Relaxed structures from a DFT study of these cases:
- a 2-atom Ti cluster on bare rutile TiO2(110)
- a single Ti adatom on bare rutile TiO2(110)
- a 3-atom Ti cluster on bare rutile TiO2(110)
- a 4-atom Ti cluster on bare rutile TiO2(110)
- a 5-atom Ti cluster on bare rutile TiO2(110)
- a 6-atom Ti cluster on bare rutile TiO2(110)

They can include metastable forms and reference structures, such as a clean host or a free molecule. Learned potentials proposed many of the starting structures, and made any amorphous part.

A slab (H12O78Ti38, net moment 5.5 μB), relaxed in r2SCAN+rVV10 with the first 54 atoms held:
128
Lattice="10.9719 0 0 3.3121 10.4601 0 0 0 28.6" pbc="T T F"
H 0.693 0.504 2
H 3.074 2.247 2
H 5.455 3.991 2
H 7.836 5.734 2
H 10.216 7.477 2
H 12.597 9.221 2
H 6.2 1.511 2.433
O 2.484 1.582 2.391
O 4.865 3.325 2.391
H 8.581 3.255 2.433
H 10.962 4.998 2.433
O 7.245 5.068 2.391
H 2.371 6.741 2.433
O 9.626 6.812 2.391
H 4.751 8.485 2.433
O 12.007 8.555 2.391
H 7.132 10.228 2.433
O 3.415 10.298 2.391
O 6.676 0.872 3.001
O 9.057 2.615 3.001
O 11.438 4.358 3.001
O 2.846 6.102 3.001
O 5.227 7.845 3.001
O 7.608 9.588 3.001
Ti 0 0 4.27
Ti 5.486 0 4.27
O 9.032 0.152 4.27
O 4.321 1.591 4.27
Ti 2.381 1.743 4.27
Ti 7.867 1.743 4.27
O 11.413 1.895 4.27
O 6.701 3.335 4.27
Ti 4.761 3.487 4.27
Ti 10.247 3.487 4.27
O 2.821 3.639 4.27
O 9.082 5.078 4.27
Ti 1.656 5.23 4.27
Ti 7.142 5.23 4.27
O 5.202 5.382 4.27
O 11.463 6.822 4.27
Ti 4.037 6.973 4.27
Ti 9.523 6.973 4.27
O 7.583 7.125 4.27
O 2.871 8.565 4.27
Ti 6.417 8.717 4.27
Ti 11.903 8.717 4.27
O 9.964 8.869 4.27
O 5.252 10.308 4.27
O 6.676 0.872 5.538
O 9.057 2.615 5.538
O 11.438 4.358 5.538
O 2.846 6.102 5.538
O 5.227 7.845 5.538
O 7.608 9.588 5.538
O 2.391 1.726 6.298
O 4.784 3.478 6.303
O 7.157 5.215 6.306
O 9.552 6.97 6.302
O 11.935 8.715 6.302
O 3.322 10.441 6.301
Ti 8.371 6.113 7.432
Ti 1.159 0.829 7.478
Ti 6.677 0.85 7.533
O 4.734 1.016 7.544
Ti 3.562 2.583 7.455
Ti 9.081 2.619 7.53
O 2.417 4.182 7.534
Ti 5.96 4.337 7.484
O 4.811 5.926 7.55
Ti 2.849 6.074 7.533
O 7.199 7.679 7.539
Ti 5.253 7.839 7.531
Ti 10.79 7.879 7.492
O 8.625 0.72 7.575
O 11.011 2.454 7.565
O 7.12 2.773 7.561
O 9.513 4.52 7.551
O 11.89 6.246 7.577
O 3.309 7.981 7.587
O 9.562 9.425 7.566
Ti 13.111 9.575 7.605
O 5.682 9.732 7.574
Ti 11.449 4.349 7.697
Ti 7.618 9.58 7.696
O 0.033 0.009 8.823
O 2.423 1.76 8.843
O 4.768 3.476 8.846
O 11.904 8.7 8.828
O 7.161 5.228 8.853
O 9.513 6.951 8.852
O 6.595 0.884 9.527
O 9.071 2.703 9.525
O 2.86 5.985 9.527
O 5.34 7.798 9.525
O 11.459 4.342 9.618
O 7.625 9.579 9.618
Ti 2.472 1.789 10.648
Ti 7.8 1.84 10.552
Ti 7.16 5.223 10.638
Ti 4.13 6.851 10.553
Ti 9.51 6.943 10.634
Ti 0.094 0.047 10.736
O 9.035 0.18 10.717
Ti 4.734 3.446 10.657
O 2.92 8.53 10.715
Ti 11.878 8.675 10.777
O 11.49 1.9 10.966
O 6.715 3.36 10.998
Ti 10.296 3.468 11.045
O 9.046 5.065 11.03
Ti 12.603 5.203 11.047
O 5.251 5.359 11.003
O 11.393 6.796 10.958
O 7.581 7.067 11.034
Ti 6.436 8.74 11.045
O 9.94 8.781 10.963
O 5.302 10.351 10.962
Ti 8.786 10.415 11.046
O 4.379 1.597 11.106
O 2.866 3.663 11.11
O 6.923 0.701 12.13
O 9.141 2.344 12.128
O 2.778 6.36 12.13
O 5.014 7.98 12.128
O 11.429 4.359 12.155
O 7.625 9.554 12.155
Ti 8.744 0.543 12.614
Ti 3.178 8.145 12.614

A slab (H12O78Ti38, net moment 5.5 μB), relaxed in r2SCAN+rVV10 with the first 54 atoms held:
128
Lattice="10.9719 0 0 3.3121 10.4601 0 0 0 28.6" pbc="T T F"
H 0.693 0.504 2
H 3.074 2.247 2
H 5.455 3.991 2
H 7.836 5.734 2
H 10.216 7.477 2
H 12.597 9.221 2
H 6.2 1.511 2.433
O 2.484 1.582 2.391
O 4.865 3.325 2.391
H 8.581 3.255 2.433
H 10.962 4.998 2.433
O 7.245 5.068 2.391
H 2.371 6.741 2.433
O 9.626 6.812 2.391
H 4.751 8.485 2.433
O 12.007 8.555 2.391
H 7.132 10.228 2.433
O 3.415 10.298 2.391
O 6.676 0.872 3.001
O 9.057 2.615 3.001
O 11.438 4.358 3.001
O 2.846 6.102 3.001
O 5.227 7.845 3.001
O 7.608 9.588 3.001
Ti 0 0 4.27
Ti 5.486 0 4.27
O 9.032 0.152 4.27
O 4.321 1.591 4.27
Ti 2.381 1.743 4.27
Ti 7.867 1.743 4.27
O 11.413 1.895 4.27
O 6.701 3.335 4.27
Ti 4.761 3.487 4.27
Ti 10.247 3.487 4.27
O 2.821 3.639 4.27
O 9.082 5.078 4.27
Ti 1.656 5.23 4.27
Ti 7.142 5.23 4.27
O 5.202 5.382 4.27
O 11.463 6.822 4.27
Ti 4.037 6.973 4.27
Ti 9.523 6.973 4.27
O 7.583 7.125 4.27
O 2.871 8.565 4.27
Ti 6.417 8.717 4.27
Ti 11.903 8.717 4.27
O 9.964 8.869 4.27
O 5.252 10.308 4.27
O 6.676 0.872 5.538
O 9.057 2.615 5.538
O 11.438 4.358 5.538
O 2.846 6.102 5.538
O 5.227 7.845 5.538
O 7.608 9.588 5.538
O 2.396 1.72 6.318
O 4.775 3.476 6.314
O 7.156 5.204 6.307
O 9.555 6.96 6.292
O 11.949 8.701 6.319
O 3.34 10.444 6.327
O 8.649 0.695 7.544
Ti 1.206 0.863 7.5
Ti 3.586 2.597 7.484
Ti 9.069 2.59 7.517
Ti 5.975 4.335 7.47
Ti 11.433 4.383 7.524
Ti 2.856 6.067 7.502
Ti 8.356 6.124 7.458
O 7.178 7.679 7.527
Ti 5.249 7.823 7.53
Ti 10.72 7.862 7.485
O 9.577 9.432 7.526
Ti 7.629 9.599 7.482
Ti 13.119 9.565 7.496
O 4.765 1.018 7.575
O 11.038 2.468 7.636
O 7.142 2.76 7.602
O 2.394 4.171 7.572
O 9.494 4.501 7.584
O 4.803 5.924 7.574
O 11.891 6.261 7.574
O 3.301 7.968 7.625
O 5.685 9.724 7.599
Ti 6.714 0.849 7.652
O 9.49 7.015 8.808
O 2.44 1.698 8.872
O 4.779 3.445 8.864
O 7.15 5.253 8.851
O 11.904 8.713 8.907
O 3.341 10.439 8.873
O 7.722 9.548 9.53
O 6.789 0.791 9.649
O 9.095 2.483 9.587
O 2.831 5.942 9.587
O 11.306 4.599 9.716
O 5.305 7.794 9.675
Ti 10.166 6.491 10.428
Ti 10.365 3.24 10.644
Ti 7.051 5.19 10.62
Ti 2.534 1.652 10.67
Ti 4.771 3.36 10.66
Ti 3.946 6.797 10.657
Ti 6.562 8.831 10.66
Ti 12.065 8.768 10.715
Ti 3.367 10.375 10.672
O 11.542 1.838 10.98
O 6.731 3.337 11.036
O 8.993 4.992 11.001
O 5.21 5.304 10.951
O 3.022 8.509 11.023
Ti 9.021 10.441 11.019
O 4.417 1.465 11.069
Ti 7.945 1.753 11.122
O 2.852 3.5 11.12
O 11.827 6.862 11.125
O 5.333 10.216 11.081
O 9.186 0.158 11.192
Ti 1.81 5.134 11.22
O 10.073 8.607 11.173
O 7.282 7.023 11.29
O 3.061 6.033 12.118
O 7.775 9.345 12.103
O 6.796 0.809 12.197
O 9.161 2.825 12.167
O 11.341 4.437 12.294
Ti 8.748 7.657 12.327
Ti 9.605 4.732 12.859
O 9.032 6.319 13.59

A slab (H12O78Ti39, net moment 4 μB), relaxed in r2SCAN+rVV10 with the first 54 atoms held:
129
Lattice="10.9719 0 0 3.3121 10.4601 0 0 0 28.6" pbc="T T F"
H 0.693 0.504 2
H 3.074 2.247 2
H 5.455 3.991 2
H 7.836 5.734 2
H 10.216 7.477 2
H 12.597 9.221 2
H 6.2 1.511 2.433
O 2.484 1.582 2.391
O 4.865 3.325 2.391
H 8.581 3.255 2.433
H 10.962 4.998 2.433
O 7.245 5.068 2.391
H 2.371 6.741 2.433
O 9.626 6.812 2.391
H 4.751 8.485 2.433
O 12.007 8.555 2.391
H 7.132 10.228 2.433
O 3.415 10.298 2.391
O 6.676 0.872 3.001
O 9.057 2.615 3.001
O 11.438 4.358 3.001
O 2.846 6.102 3.001
O 5.227 7.845 3.001
O 7.608 9.588 3.001
Ti 0 0 4.27
Ti 5.486 0 4.27
O 9.032 0.152 4.27
O 4.321 1.591 4.27
Ti 2.381 1.743 4.27
Ti 7.867 1.743 4.27
O 11.413 1.895 4.27
O 6.701 3.335 4.27
Ti 4.761 3.487 4.27
Ti 10.247 3.487 4.27
O 2.821 3.639 4.27
O 9.082 5.078 4.27
Ti 1.656 5.23 4.27
Ti 7.142 5.23 4.27
O 5.202 5.382 4.27
O 11.463 6.822 4.27
Ti 4.037 6.973 4.27
Ti 9.523 6.973 4.27
O 7.583 7.125 4.27
O 2.871 8.565 4.27
Ti 6.417 8.717 4.27
Ti 11.903 8.717 4.27
O 9.964 8.869 4.27
O 5.252 10.308 4.27
O 6.676 0.872 5.538
O 9.057 2.615 5.538
O 11.438 4.358 5.538
O 2.846 6.102 5.538
O 5.227 7.845 5.538
O 7.608 9.588 5.538
O 2.403 1.735 6.311
O 4.775 3.469 6.316
O 7.173 5.226 6.314
O 9.55 6.972 6.312
O 11.923 8.71 6.32
O 3.317 10.44 6.314
Ti 5.992 4.35 7.446
Ti 1.189 0.855 7.452
Ti 6.702 0.866 7.53
O 11.009 2.447 7.538
Ti 3.578 2.606 7.483
Ti 11.429 4.35 7.504
O 4.808 5.933 7.541
Ti 2.883 6.098 7.5
Ti 8.378 6.131 7.479
Ti 10.742 7.843 7.535
Ti 7.604 9.584 7.539
Ti 13.089 9.563 7.503
O 8.638 0.713 7.569
O 4.742 1.02 7.583
O 7.135 2.776 7.551
O 2.424 4.188 7.574
O 9.506 4.509 7.574
O 11.891 6.243 7.577
O 7.179 7.676 7.568
O 3.3 7.991 7.577
O 9.56 9.431 7.582
O 5.664 9.729 7.553
Ti 9.075 2.606 7.664
Ti 5.242 7.836 7.651
O 9.54 6.972 8.848
O 0.031 0.011 8.863
O 2.384 1.725 8.855
O 4.786 3.483 8.863
O 7.138 5.221 8.867
O 11.918 8.708 8.867
O 6.733 0.942 9.531
O 11.427 4.271 9.54
O 2.936 6.085 9.525
O 7.525 9.56 9.547
O 9.089 2.604 9.628
O 5.234 7.817 9.627
Ti 1.781 5.078 10.486
Ti 5.431 0.095 10.565
Ti 4.792 3.464 10.64
Ti 7.127 5.214 10.646
Ti 0.084 0.049 10.658
Ti 2.354 1.694 10.652
Ti 9.47 6.896 10.691
Ti 12.033 8.774 10.725
O 11.492 6.783 10.879
O 9.972 8.862 10.882
O 9.081 0.138 10.99
O 4.325 1.624 10.998
Ti 7.912 1.754 11.015
O 6.675 3.333 11.03
O 2.868 3.612 10.973
O 9.032 5.067 10.992
O 5.202 5.321 11.039
Ti 4.131 7.017 11.01
O 7.587 7.056 11.001
O 2.903 8.586 10.983
O 11.461 1.92 11.103
Ti 10.224 3.447 11.059
Ti 6.437 8.713 11.064
O 5.298 10.311 11.099
O 2.684 6.154 12.135
O 6.743 0.729 12.17
O 9.063 2.621 12.16
O 11.428 4.556 12.157
O 5.245 7.815 12.162
O 7.762 9.474 12.197
Ti 11.92 6.268 12.685
Ti 9.594 9.458 12.663
Ti 11.081 8.201 14.429

A slab (H12O78Ti39, net moment 6 μB), relaxed in r2SCAN+rVV10 with the first 54 atoms held:
129
Lattice="10.9719 0 0 3.3121 10.4601 0 0 0 28.6" pbc="T T F"
H 0.693 0.504 2
H 3.074 2.247 2
H 5.455 3.991 2
H 7.836 5.734 2
H 10.216 7.477 2
H 12.597 9.221 2
H 6.2 1.511 2.433
O 2.484 1.582 2.391
O 4.865 3.325 2.391
H 8.581 3.255 2.433
H 10.962 4.998 2.433
O 7.245 5.068 2.391
H 2.371 6.741 2.433
O 9.626 6.812 2.391
H 4.751 8.485 2.433
O 12.007 8.555 2.391
H 7.132 10.228 2.433
O 3.415 10.298 2.391
O 6.676 0.872 3.001
O 9.057 2.615 3.001
O 11.438 4.358 3.001
O 2.846 6.102 3.001
O 5.227 7.845 3.001
O 7.608 9.588 3.001
Ti 0 0 4.27
Ti 5.486 0 4.27
O 9.032 0.152 4.27
O 4.321 1.591 4.27
Ti 2.381 1.743 4.27
Ti 7.867 1.743 4.27
O 11.413 1.895 4.27
O 6.701 3.335 4.27
Ti 4.761 3.487 4.27
Ti 10.247 3.487 4.27
O 2.821 3.639 4.27
O 9.082 5.078 4.27
Ti 1.656 5.23 4.27
Ti 7.142 5.23 4.27
O 5.202 5.382 4.27
O 11.463 6.822 4.27
Ti 4.037 6.973 4.27
Ti 9.523 6.973 4.27
O 7.583 7.125 4.27
O 2.871 8.565 4.27
Ti 6.417 8.717 4.27
Ti 11.903 8.717 4.27
O 9.964 8.869 4.27
O 5.252 10.308 4.27
O 6.676 0.872 5.538
O 9.057 2.615 5.538
O 11.438 4.358 5.538
O 2.846 6.102 5.538
O 5.227 7.845 5.538
O 7.608 9.588 5.538
O 0.042 0.002 6.316
O 2.392 1.715 6.32
O 4.767 3.461 6.304
O 7.169 5.22 6.309
O 9.54 6.959 6.32
O 11.936 8.709 6.315
Ti 5.945 4.329 7.429
Ti 10.754 7.848 7.44
Ti 3.535 2.563 7.501
Ti 9.054 2.596 7.529
Ti 11.455 4.33 7.492
O 4.798 5.926 7.52
Ti 2.862 6.106 7.509
Ti 8.347 6.075 7.486
Ti 5.238 7.819 7.542
O 9.576 9.423 7.544
Ti 7.641 9.573 7.516
Ti 13.172 9.631 7.474
O 8.628 0.708 7.571
Ti 1.227 0.866 7.623
O 4.752 1.007 7.593
O 11.002 2.457 7.564
O 7.12 2.754 7.561
O 2.426 4.211 7.559
O 9.508 4.508 7.562
O 11.892 6.254 7.569
O 7.185 7.67 7.564
O 3.304 7.992 7.561
O 5.691 9.716 7.626
Ti 6.686 0.859 7.677
O 4.804 3.494 8.837
O 3.309 10.444 8.847
O 2.401 1.78 8.854
O 7.147 5.213 8.858
O 9.534 6.976 8.875
O 11.896 8.701 8.87
O 11.439 4.369 9.524
O 6.696 0.845 9.639
O 9.008 2.611 9.557
O 2.901 6.147 9.579
O 5.221 7.692 9.591
O 7.734 9.528 9.554
Ti 4.915 3.498 10.612
Ti 12.621 5.355 10.624
Ti 9.502 6.964 10.649
Ti 6.509 8.604 10.574
Ti 11.872 8.704 10.639
Ti 10.142 3.497 10.685
Ti 7.136 5.179 10.653
O 5.286 10.228 10.741
Ti 2.478 1.719 10.813
O 11.43 1.866 10.794
Ti 3.278 10.343 10.764
O 9.035 0.057 10.983
O 4.382 1.638 11.007
O 2.923 3.674 10.973
O 9.113 5.095 11.021
O 11.435 6.8 11.001
O 7.624 7.087 11.028
O 2.781 8.491 11.028
Ti 5.493 0.002 11.064
Ti 7.844 1.667 11.059
O 6.785 3.321 11.098
O 5.257 5.362 11.13
Ti 4.058 6.927 11.11
O 9.966 8.788 11.083
O 7.4 9.706 12.141
O 6.7 0.818 12.179
O 9.288 2.434 12.155
O 11.521 4.083 12.203
O 2.843 5.883 12.209
O 5.136 8.062 12.191
Ti 11.159 2.095 12.694
Ti 5.532 9.887 12.659
Ti 2.303 4.065 12.78

A slab (H12O78Ti39, net moment 0.6 μB), relaxed in r2SCAN+rVV10 with the first 54 atoms held:
129
Lattice="10.9719 0 0 3.3121 10.4601 0 0 0 28.6" pbc="T T F"
H 0.693 0.504 2
H 3.074 2.247 2
H 5.455 3.991 2
H 7.836 5.734 2
H 10.216 7.477 2
H 12.597 9.221 2
H 6.2 1.511 2.433
O 2.484 1.582 2.391
O 4.865 3.325 2.391
H 8.581 3.255 2.433
H 10.962 4.998 2.433
O 7.245 5.068 2.391
H 2.371 6.741 2.433
O 9.626 6.812 2.391
H 4.751 8.485 2.433
O 12.007 8.555 2.391
H 7.132 10.228 2.433
O 3.415 10.298 2.391
O 6.676 0.872 3.001
O 9.057 2.615 3.001
O 11.438 4.358 3.001
O 2.846 6.102 3.001
O 5.227 7.845 3.001
O 7.608 9.588 3.001
Ti 0 0 4.27
Ti 5.486 0 4.27
O 9.032 0.152 4.27
O 4.321 1.591 4.27
Ti 2.381 1.743 4.27
Ti 7.867 1.743 4.27
O 11.413 1.895 4.27
O 6.701 3.335 4.27
Ti 4.761 3.487 4.27
Ti 10.247 3.487 4.27
O 2.821 3.639 4.27
O 9.082 5.078 4.27
Ti 1.656 5.23 4.27
Ti 7.142 5.23 4.27
O 5.202 5.382 4.27
O 11.463 6.822 4.27
Ti 4.037 6.973 4.27
Ti 9.523 6.973 4.27
O 7.583 7.125 4.27
O 2.871 8.565 4.27
Ti 6.417 8.717 4.27
Ti 11.903 8.717 4.27
O 9.964 8.869 4.27
O 5.252 10.308 4.27
O 6.676 0.872 5.538
O 9.057 2.615 5.538
O 11.438 4.358 5.538
O 2.846 6.102 5.538
O 5.227 7.845 5.538
O 7.608 9.588 5.538
O 0.043 0.008 6.31
O 2.388 1.719 6.318
O 4.765 3.463 6.303
O 7.174 5.214 6.307
O 9.544 6.95 6.317
O 11.935 8.7 6.309
Ti 5.943 4.321 7.432
Ti 10.756 7.851 7.44
Ti 3.528 2.559 7.508
Ti 9.05 2.593 7.511
Ti 11.443 4.336 7.495
O 4.806 5.924 7.506
Ti 2.876 6.1 7.482
Ti 8.336 6.084 7.488
Ti 5.234 7.826 7.539
O 3.306 7.998 7.546
O 9.58 9.416 7.539
Ti 7.643 9.579 7.515
Ti 13.18 9.636 7.474
O 8.631 0.705 7.564
Ti 1.226 0.869 7.642
O 4.749 1.009 7.59
O 11 2.457 7.577
O 7.116 2.757 7.559
O 2.424 4.208 7.571
O 9.506 4.511 7.574
O 11.89 6.253 7.594
O 7.19 7.663 7.56
O 5.69 9.719 7.627
Ti 6.688 0.855 7.699
O 4.804 3.499 8.84
O 14.276 10.441 8.84
O 2.404 1.776 8.852
O 7.143 5.215 8.858
O 9.526 6.973 8.868
O 11.894 8.705 8.863
O 2.962 6.175 9.538
O 7.741 9.528 9.547
O 6.688 0.839 9.635
O 8.982 2.608 9.564
O 11.44 4.34 9.576
O 5.229 7.691 9.591
Ti 1.709 5.368 10.524
Ti 4.907 3.497 10.621
Ti 9.509 6.947 10.643
Ti 6.533 8.613 10.583
Ti 11.863 8.695 10.634
Ti 10.111 3.459 10.689
Ti 7.126 5.173 10.659
O 5.291 10.211 10.723
Ti 2.448 1.714 10.848
O 11.422 1.869 10.776
Ti 3.282 10.339 10.78
O 11.447 6.782 10.945
O 9.029 0.043 10.985
O 4.381 1.646 11.023
O 2.892 3.684 10.96
O 9.115 5.083 11.015
O 7.627 7.081 11.027
O 2.782 8.477 11.028
Ti 5.494 0.024 11.059
Ti 7.859 1.665 11.082
O 6.771 3.312 11.111
Ti 4.098 6.957 11.088
O 9.972 8.773 11.082
O 5.234 5.359 11.162
O 9.291 2.426 12.135
O 7.402 9.7 12.132
O 6.702 0.802 12.185
O 2.78 5.895 12.178
O 5.139 8.064 12.199
O 11.461 4.02 12.411
Ti 11.224 1.996 12.715
Ti 2.245 4.137 12.747
Ti 5.539 9.899 12.653

A slab (H12O78Ti39, net moment 2.1 μB), relaxed in r2SCAN+rVV10 with the first 54 atoms held:
129
Lattice="10.9719 0 0 3.3121 10.4601 0 0 0 28.6" pbc="T T F"
H 0.693 0.504 2
H 3.074 2.247 2
H 5.455 3.991 2
H 7.836 5.734 2
H 10.216 7.477 2
H 12.597 9.221 2
H 6.2 1.511 2.433
O 2.484 1.582 2.391
O 4.865 3.325 2.391
H 8.581 3.255 2.433
H 10.962 4.998 2.433
O 7.245 5.068 2.391
H 2.371 6.741 2.433
O 9.626 6.812 2.391
H 4.751 8.485 2.433
O 12.007 8.555 2.391
H 7.132 10.228 2.433
O 3.415 10.298 2.391
O 6.676 0.872 3.001
O 9.057 2.615 3.001
O 11.438 4.358 3.001
O 2.846 6.102 3.001
O 5.227 7.845 3.001
O 7.608 9.588 3.001
Ti 0 0 4.27
Ti 5.486 0 4.27
O 9.032 0.152 4.27
O 4.321 1.591 4.27
Ti 2.381 1.743 4.27
Ti 7.867 1.743 4.27
O 11.413 1.895 4.27
O 6.701 3.335 4.27
Ti 4.761 3.487 4.27
Ti 10.247 3.487 4.27
O 2.821 3.639 4.27
O 9.082 5.078 4.27
Ti 1.656 5.23 4.27
Ti 7.142 5.23 4.27
O 5.202 5.382 4.27
O 11.463 6.822 4.27
Ti 4.037 6.973 4.27
Ti 9.523 6.973 4.27
O 7.583 7.125 4.27
O 2.871 8.565 4.27
Ti 6.417 8.717 4.27
Ti 11.903 8.717 4.27
O 9.964 8.869 4.27
O 5.252 10.308 4.27
O 6.676 0.872 5.538
O 9.057 2.615 5.538
O 11.438 4.358 5.538
O 2.846 6.102 5.538
O 5.227 7.845 5.538
O 7.608 9.588 5.538
O 2.403 1.736 6.308
O 4.776 3.473 6.312
O 7.169 5.227 6.309
O 9.547 6.972 6.309
O 11.92 8.71 6.316
O 3.318 10.441 6.311
Ti 5.986 4.353 7.446
Ti 1.189 0.853 7.461
Ti 6.699 0.869 7.534
O 11.011 2.443 7.536
Ti 3.575 2.601 7.483
Ti 11.432 4.343 7.506
O 4.811 5.933 7.541
Ti 2.876 6.101 7.503
Ti 8.378 6.126 7.482
Ti 10.74 7.842 7.53
Ti 7.604 9.578 7.537
Ti 13.09 9.568 7.498
O 8.639 0.709 7.567
O 4.74 1.026 7.576
O 7.134 2.78 7.554
O 2.427 4.186 7.567
O 9.504 4.511 7.573
O 11.89 6.247 7.574
O 7.181 7.674 7.564
O 3.295 7.996 7.575
O 9.561 9.427 7.577
O 5.662 9.733 7.55
Ti 9.071 2.608 7.66
Ti 5.24 7.836 7.653
O 2.385 1.727 8.846
O 9.537 6.968 8.847
O 0.034 0.013 8.857
O 4.788 3.483 8.854
O 7.141 5.221 8.864
O 11.916 8.707 8.86
O 6.723 0.941 9.528
O 11.429 4.274 9.53
O 2.929 6.087 9.522
O 7.529 9.566 9.539
O 9.089 2.61 9.623
O 5.233 7.822 9.623
Ti 1.78 5.073 10.495
Ti 5.421 0.102 10.576
Ti 4.797 3.471 10.637
Ti 7.126 5.215 10.646
Ti 0.084 0.053 10.662
Ti 2.351 1.695 10.653
Ti 9.465 6.898 10.692
Ti 12.024 8.77 10.713
O 11.494 6.791 10.877
O 9.977 8.866 10.887
O 9.086 0.141 10.987
O 4.327 1.625 10.998
Ti 7.904 1.746 11.021
O 6.678 3.328 11.025
Ti 10.211 3.443 11.046
O 2.869 3.614 10.967
O 9.04 5.069 10.997
O 5.196 5.326 11.035
Ti 4.12 7.015 11.015
O 7.585 7.063 11.004
O 2.903 8.595 10.981
O 11.458 1.922 11.112
Ti 6.428 8.71 11.053
O 5.294 10.31 11.108
O 11.434 4.56 12.15
O 2.681 6.162 12.138
O 6.743 0.722 12.174
O 9.058 2.62 12.157
O 5.242 7.815 12.158
O 7.763 9.476 12.191
Ti 11.91 6.266 12.685
Ti 9.584 9.45 12.669
Ti 10.956 8.126 14.468

A slab (H12O78Ti39, net moment 5.5 μB), relaxed in r2SCAN+rVV10 with the first 54 atoms held:
129
Lattice="10.9719 0 0 3.3121 10.4601 0 0 0 28.6" pbc="T T F"
H 0.693 0.504 2
H 3.074 2.247 2
H 5.455 3.991 2
H 7.836 5.734 2
H 10.216 7.477 2
H 12.597 9.221 2
H 6.2 1.511 2.433
O 2.484 1.582 2.391
O 4.865 3.325 2.391
H 8.581 3.255 2.433
H 10.962 4.998 2.433
O 7.245 5.068 2.391
H 2.371 6.741 2.433
O 9.626 6.812 2.391
H 4.751 8.485 2.433
O 12.007 8.555 2.391
H 7.132 10.228 2.433
O 3.415 10.298 2.391
O 6.676 0.872 3.001
O 9.057 2.615 3.001
O 11.438 4.358 3.001
O 2.846 6.102 3.001
O 5.227 7.845 3.001
O 7.608 9.588 3.001
Ti 0 0 4.27
Ti 5.486 0 4.27
O 9.032 0.152 4.27
O 4.321 1.591 4.27
Ti 2.381 1.743 4.27
Ti 7.867 1.743 4.27
O 11.413 1.895 4.27
O 6.701 3.335 4.27
Ti 4.761 3.487 4.27
Ti 10.247 3.487 4.27
O 2.821 3.639 4.27
O 9.082 5.078 4.27
Ti 1.656 5.23 4.27
Ti 7.142 5.23 4.27
O 5.202 5.382 4.27
O 11.463 6.822 4.27
Ti 4.037 6.973 4.27
Ti 9.523 6.973 4.27
O 7.583 7.125 4.27
O 2.871 8.565 4.27
Ti 6.417 8.717 4.27
Ti 11.903 8.717 4.27
O 9.964 8.869 4.27
O 5.252 10.308 4.27
O 6.676 0.872 5.538
O 9.057 2.615 5.538
O 11.438 4.358 5.538
O 2.846 6.102 5.538
O 5.227 7.845 5.538
O 7.608 9.588 5.538
O 10.963 -0.001 6.317
O 2.391 1.779 6.307
O 4.771 3.503 6.338
O 7.107 5.223 6.326
O 9.529 6.984 6.309
O 11.911 8.721 6.324
Ti 1.236 0.889 7.45
Ti 8.313 6.096 7.434
Ti 6.682 0.879 7.518
Ti 9.066 2.63 7.502
O 9.491 4.523 7.522
Ti 2.827 6.089 7.494
O 7.181 7.696 7.535
Ti 10.709 7.847 7.494
Ti 5.247 7.866 7.491
Ti 7.604 9.6 7.49
Ti 13.106 9.594 7.485
O 5.675 9.755 7.471
O 8.627 0.723 7.617
O 4.759 1.032 7.557
O 11.003 2.458 7.599
Ti 3.596 2.631 7.566
O 7.11 2.766 7.601
O 2.393 4.201 7.596
Ti 5.908 4.335 7.564
Ti 11.418 4.362 7.567
O 11.871 6.264 7.555
O 3.287 7.997 7.619
O 9.554 9.437 7.588
O 4.789 5.97 7.673
O 2.456 1.639 8.826
O 4.735 3.496 8.923
O 7.185 5.239 8.87
O 9.508 6.971 8.87
O 11.889 8.715 8.874
O 3.347 10.413 8.895
O 5.346 8.07 9.534
O 9.05 2.758 9.57
O 11.352 4.403 9.65
O 2.714 6.082 9.603
O 7.534 9.596 9.564
O 6.637 0.883 9.715
Ti 4.005 7.145 10.427
Ti 1.972 1.932 10.573
Ti 7.225 5.267 10.65
Ti 7.998 1.906 10.698
Ti 9.448 6.991 10.667
Ti 11.872 8.762 10.664
Ti 8.717 10.3 10.667
Ti 14.143 10.393 10.676
Ti 12.435 5.327 10.817
O 11.164 1.851 10.893
Ti 4.824 3.468 10.86
O 2.787 3.646 10.868
O 8.925 0.157 11.04
O 5.201 5.453 10.954
O 6.703 3.369 11.059
O 11.395 6.871 11.095
O 7.547 7.155 11.085
O 2.783 8.489 11.062
Ti 6.337 8.639 11.08
O 9.931 8.899 11.066
Ti 10.18 3.548 11.178
O 9.088 5.155 11.185
O 1.916 0.019 11.316
O 4.558 1.57 11.316
O 8.956 2.595 12.115
O 11.611 4.126 12.222
O 5.12 7.728 12.166
O 7.571 9.662 12.181
Ti 3.263 0.845 12.54
O 2.609 5.67 12.621
Ti 4.366 6.002 12.614
Ti 2.54 3.635 12.846
O 2.864 2.063 13.807
